formula; space group; theory; result
monoclinic Cd5Hg7; C2/m; r2SCAN; "degree of elongation of the equilibrium particle shape 1.06; equilibrium crystal shape (ECS) flatness 1.1; Wulff-averaged surface energy 0.35 J m-2; formation energy of a 5 nm nanoparticle 0.082 eV atom⁻¹; equilibrium morphology sphericity 0.93"
InSe; I4/mmm; r²SCAN+rVV10; "degree of elongation of the equilibrium particle shape 1.49; equilibrium crystal shape (ECS) flatness 1; percentage of total facet area from the dominant form in the equilibrium morphology 38 %; Wulff-averaged surface energy 0.419 J m-2; formation energy of a 5 nm nanoparticle -0.533 eV atom⁻¹; equilibrium morphology sphericity 0.93"
L12 AlNi3; -; r²SCAN+rVV10; "degree of elongation of the equilibrium particle shape 1; equilibrium crystal shape (ECS) flatness 1; percentage of total facet area from the dominant form in the equilibrium morphology 56 %; Wulff-averaged surface energy 2.562 J m-2; formation energy of a 5 nm nanoparticle -0.199 eV atom⁻¹; equilibrium morphology sphericity 0.94"
monoclinic Lu2O6W; P2/c; r²SCAN+U; "degree of elongation of the equilibrium particle shape 1.01; equilibrium crystal shape (ECS) flatness 1.056; percentage of total facet area from the dominant form in the equilibrium morphology 42 %; Wulff-averaged surface energy 1.10 J m-2; formation energy of a 5 nm nanoparticle -3.173 eV atom⁻¹; equilibrium morphology sphericity 0.90"
monoclinic PtTe5; P2/m; r²SCAN+rVV10; "degree of elongation of the equilibrium particle shape 1.14; equilibrium crystal shape (ECS) flatness 1.4; percentage of total facet area from the dominant form in the equilibrium morphology 40 %; Wulff-averaged surface energy 0.343 J m-2; formation energy of a 5 nm nanoparticle -0.088 eV atom⁻¹; equilibrium morphology sphericity 0.87"
monoclinic B2Fe3Zn; C2/m; r2SCAN; "degree of elongation of the equilibrium particle shape 1.04; equilibrium crystal shape (ECS) flatness 1.18; percentage of total facet area from the dominant form in the equilibrium morphology 26 %; Wulff-averaged surface energy 2.138 J m-2; formation energy of a 5 nm nanoparticle -0.003 eV atom⁻¹"
C2SiTi3 MAX phase; -; r2SCAN; "degree of elongation of the equilibrium particle shape 1.37; equilibrium crystal shape (ECS) flatness 1; percentage of total facet area from the dominant form in the equilibrium morphology 46 %; Wulff-averaged surface energy 2.383 J m-2; formation energy of a 5 nm nanoparticle -0.697 eV atom⁻¹; equilibrium morphology sphericity 0.93"
orthorhombic Co3Ge5Y2; Ibam; r2SCAN; "degree of elongation of the equilibrium particle shape 1.17; equilibrium crystal shape (ECS) flatness 1.05; percentage of total facet area from the dominant form in the equilibrium morphology 29 %; Wulff-averaged surface energy 1.291 J m-2; formation energy of a 5 nm nanoparticle -0.365 eV atom⁻¹; equilibrium morphology sphericity 0.94"
Zr3TaSi2; Fmm2; r2SCAN; "degree of elongation of the equilibrium particle shape 1; equilibrium crystal shape (ECS) flatness 1.07; Wulff-averaged surface energy 2.25 J m-2; formation energy of a 5 nm nanoparticle -0.436 eV atom⁻¹; equilibrium morphology sphericity 0.95"
triclinic Ba2O7V2; P-1; r2SCAN; "degree of elongation of the equilibrium particle shape 1.013; equilibrium crystal shape (ECS) flatness 1.14; percentage of total facet area from the dominant form in the equilibrium morphology 32 %; Wulff-averaged surface energy 0.44 J m-2; formation energy of a 5 nm nanoparticle -2.984 eV atom⁻¹; equilibrium morphology sphericity 0.83"
tetragonal Te3Tl5; I4/mcm; r²SCAN+rVV10; "degree of elongation of the equilibrium particle shape 1; equilibrium crystal shape (ECS) flatness 1.058; percentage of total facet area from the dominant form in the equilibrium morphology 33 %; Wulff-averaged surface energy 0.37 J m-2; formation energy of a 5 nm nanoparticle -0.247 eV atom⁻¹; equilibrium morphology sphericity 0.97"
Bi2O2Te; I4/mmm; r2SCAN; "degree of elongation of the equilibrium particle shape 1; equilibrium crystal shape (ECS) flatness 1.089; percentage of total facet area from the dominant form in the equilibrium morphology 38 %; Wulff-averaged surface energy 0.40 J m-2; formation energy of a 5 nm nanoparticle -0.890 eV atom⁻¹; equilibrium morphology sphericity 0.96"